Computed values

Formula; Symmetry; Case; Functional; Remark; Result
GaRuMg; -; (100)-oriented film, film thickness ~10 Å, plane indexed on the ordered lattice, In replacing the outermost Ga atoms; HISS; -; calculated VBM–CBM gap 0.00 eV
Zr4N3; P-1, triclinic; O-on-N substitution (site 1 of 2), site fraction 1/12; HSEsol; -; density of states within about 0.4 eV of the Fermi energy 0.311 states/eV per atom
Cu4Pt3; R3m, rhombohedral; -; MEAM (force field); -; "single-crystal elastic constant C44 45.24 GPa; Poisson's ratio (Hill) 0.370; speed of sound (longitudinal, polycrystalline) 4.245 km/s; polycrystalline shear wave velocity 1.928 km/s; θ_D from the mean sound velocity 271.5 K"
high-pressure δ-V2O5; -; Ag-on-vanadium substitution, site fraction 1/8; r2SCAN; -; "cell parameter a 12.01 Å; cell parameter along the b axis 4.670 Å; c 5.290 Å; average distance from the impurity site to the 3 nearest atoms 1.985 Å; volumetric strain based on volume per atom 1.168 %"
AgSr2; C2/m, monoclinic; (001) surface plane, thickness t = 7.5 Å; HSE06; -; density of states within about 0.2 eV of the Fermi energy 0.767 states/eV per atom
Nb4Ti; I4/m, tetragonal; -; PBEsol; -; V/N 17.3 Å3/atom
ZrSiP2; Pm, monoclinic; -; HISS; -; bulk modulus K 130 GPa
PbCaSr2Se4; P2/m, monoclinic; neutral Ca-on-Pb antisite defect, calculated in a cell of 32 atoms; DD-RSH-CAM; -; "calculated largest E_g near the Fermi energy 3.358 eV; calculated ε(lowest unoccupied) − ε(highest occupied) 3.358 eV"
ZrHf4C2N3; C2/m, monoclinic; (110) surface plane, thickness t = 9.1 Å; r2SCAN; -; electron work function 3.88 eV
AuTeH; P-1; -; r2SCAN+D3(BJ); -; density of states within about 0.4 eV of the Fermi energy 0.106 states/eV per atom
GaFe4V3; Pmmm, orthorhombic; -; r2SCAN; doubtful; magnetization M 0.55 μ_B/atom
Mg6CdZnS8; P4/mmm; neutral Mg vacancy (site 2 of 3), 32-atom cell; RS-DDH; doubtful: the moment doesn't fit the electron count, so bands are partly filled on this k-mesh; "calculated largest E_g near the Fermi energy 0.895 eV; calculated ε(lowest unoccupied) − ε(highest occupied) 0.000 eV; total spin moment m_s of the cell 1.003 μ_B; largest on-site spin moment 0.098 μ_B"
Ni2NbTi; Imma, orthorhombic; -; r2SCAN; -; "crystallographic density D_x 7.746 g/cm³; nearest-neighbor distance averaged over all atoms 2.533 Å; cell parameter a 4.379 Å; cell parameter along the b axis 4.385 Å; c 11.53 Å; average distance from Ti to its 14 nearest neighbors 2.839 Å"
ZnSr2Te2F2; P-4m2, tetragonal; Cl-on-F substitution (site 2 of 2), site fraction 1/8; HSE06; doubtful: it includes the strain energy of another functional's geometry; substitution energy E_sub 2.97 eV
A15 V3Ge; -; Sb-on-Ge substitution, site fraction 1/8; r2SCAN; -; density of states within about 0.4 eV of the Fermi energy 1.137 states/eV per atom
Al3In2P2As3; C2, monoclinic; (100) surface plane, thickness t = 18.2 Å; PBEsol; -; calculated VBM–CBM gap 1.05 eV
Ni2PtCo2; C2/m, monoclinic; -; HSEsol; -; "density of states within about 0.2 eV of the Fermi energy 0.372 states/eV per atom; spin polarization near the Fermi level -45.75 %; largest on-site spin moment 2.223 μ_B"
Ba4V2Se5S3; P1; -; r2SCAN; -; V/N 29.9 Å3/atom
Ga2MgCa; Fm-3m, cubic; Mn-on-Mg substitution, site fraction 1/8; PET-OMat-S (machine-learned potential); -; substitution energy E_sub 0.93 eV
BaAu2Ga2; I4/mmm; -; PET-OMat-S (machine-learned potential); -; "G_VRH 15.92 GPa; isotropic Young's modulus in the Voigt–Reuss–Hill (VRH) scheme 43.61 GPa; single-crystal elastic constant C11 85.85 GPa; single-crystal elastic constant C12 44.47 GPa; single-crystal elastic constant C13 42.75 GPa; single-crystal elastic constant C33 73.00 GPa"
Ca2Ta2O7; C2/m; Zr substituting for Ta, 1 in 6; PBEsol; -; "total spin moment m_s of the cell 0.981 μ_B; largest on-site spin moment 0.230 μ_B"
Ga6ZnMg5; Immm, orthorhombic; (001) surface plane, thickness t = 19.0 Å; r2SCAN; -; surface energy per unit area 0.71 J m⁻²
Bi3Ba; Pm-3m, cubic; (311) surface plane, thickness t = 6.1 Å; PBEsol; -; electron work function 3.30 eV
Mo2IrPt5; Amm2; -; r2SCAN; -; V/N 15.2 Å3/atom